DFT results

With GGA-PBE, we obtain for a (110)-oriented surface of intermetallic Fe2CoNi (P4/mmm) (d_slab = 6.2 Å) a density of states within about 0.2 eV of the Fermi energy of 0.954 states/eV per atom, a spin polarization near E_F of -58.11 % and a highest spin moment of any atom of 2.930 μ_B. With GGA-PBEsol, we obtain for a neutral B vacancy (next to 2 B, 3 Co, 2 Fe and 2 Ni) in FeCo2NiB4 (Amm2) (24-atom cell, from the pure elements) an E_form of 1.40 eV. Calculations on N replacing C (NC) in Nb2CSn MAX phase (25% N substitution) with r²SCAN yield a cell length a of 3.271 angstrom, a lattice parameter c of 13.69 angstrom, an average distance from the dopant site to its 6 nearest neighbors of 2.174 angstrom and a relative variation of the volume per atom of -0.337 %. With r2SCAN+rVV10, we obtain for Mg6TeSeO12 (R-3) a ΔH_f of -2.28 eV atom⁻¹. With HSE06@PBE, we obtain for a (10-10)-oriented surface of wurtzite germanium carbide (8.4 Å layer with hydrogen surface passivation) an E_vac − E_CBM of 1.37 eV. Calculations on a (110)-oriented surface of indium(III) nitride (F-43m) (d_slab = 10.6 Å) with GGA-PBEsol yield an ionization energy of 5.29 eV. Calculations on a (11-20)-oriented surface of cadmium magnesium sulfide (Cd2MgS3) (P3m1) (d_slab = 6.1 Å) with GGA-PBEsol yield an E_vac − E_CBM of 3.85 eV. With r²SCAN, we obtain for HfTi2CN2 (Imm2) a density of states within about 0.2 eV of the Fermi energy of 0.359 states/eV per atom.